Computed values

Calculations on rhombohedral HgInAsSe (#160) with DFT-PBEsol yield a Voigt–Reuss–Hill shear modulus of 20.21 GPa, a Young's modulus E in the Hill approximation of 53.77 GPa, a C11 of 83.37 GPa, a C12 of 37.11 GPa, a C13 of 35.18 GPa and a C33 of 95.19 GPa. With PET-OMat-S (machine-learned potential), we obtain for monoclinic Nb3Si5As (#5) a Voigt–Reuss–Hill shear modulus of 118.0 GPa, a Young's modulus E in the Hill approximation of 286.2 GPa, an isotropic Poisson ratio (VRH) of 0.213, a longitudinal wave speed c_L in a polycrystal of 7.319 km/s, a shear sound speed (polycrystalline) of 4.421 km/s and a Debye temperature from elastic constants of 588.7 K. Calculations on cubic ZnZrRuRh (#216) with PET-OMat-S (machine-learned potential) yield a Voigt–Reuss–Hill shear modulus of 58.93 GPa, a Young's modulus E in the Hill approximation of 158.2 GPa, a C11 of 221.5 GPa, a C12 of 139.2 GPa, a C44 of 74.97 GPa and an isotropic Poisson ratio (VRH) of 0.342. With PET-OMat-S (machine-learned potential), we obtain for tetragonal VW2NbSi8 (#123) a Voigt–Reuss–Hill shear modulus of 139.8 GPa, a Young's modulus E in the Hill approximation of 336.2 GPa, a C11 of 298.3 GPa, a C12 of 151.2 GPa, a C13 of 98.45 GPa and a C33 of 405.4 GPa. Calculations on hexagonal Ti4CuAlN2 (#187) with DFT-PBEsol (remark: doubtful: two programs disagree under PBEsol) yield a Voigt–Reuss–Hill shear modulus of 63.45 GPa, a Young's modulus E in the Hill approximation of 169.0 GPa, an isotropic Poisson ratio (VRH) of 0.332, a longitudinal wave speed c_L in a polycrystal of 6.995 km/s, a shear sound speed (polycrystalline) of 3.511 km/s and a Debye temperature from elastic constants of 505.1 K. Calculations on hexagonal AgTlTe (#187) with MACE-MPA-0 (machine-learned potential) yield a Voigt–Reuss–Hill shear modulus of 8.81 GPa, a Young's modulus E in the Hill approximation of 23.96 GPa, a structural energy difference relative to the Pnma form of 14.97 meV per atom, an isotropic Poisson ratio (VRH) of 0.359, a longitudinal wave speed c_L in a polycrystal of 2.292 km/s and a shear sound speed (polycrystalline) of 1.074 km/s. Calculations on triclinic CuAgCdGeS3Se (#1) with LC-ωPBE yield a Voigt–Reuss–Hill shear modulus of 25.02 GPa, a Young's modulus E in the Hill approximation of 67.36 GPa, a highest Γ-point phonon frequency of the simulation cell of 416.7 1/cm, an energy relative to the composition-weighted average of Ag2CdGeS3Se and Cu2CdGeS3Se in their Cm forms of 4.852 meV per atom, an isotropic Poisson ratio (VRH) of 0.346 and a longitudinal wave speed c_L in a polycrystal of 4.549 km/s. Calculations on rhombohedral CdGaSbTe (#160) with optB88-vdW yield a Voigt–Reuss–Hill shear modulus of 18.15 GPa, a Young's modulus E in the Hill approximation of 46.99 GPa, a C11 of 63.86 GPa, a C12 of 24.29 GPa, a C13 of 23.01 GPa and a C33 of 75.48 GPa.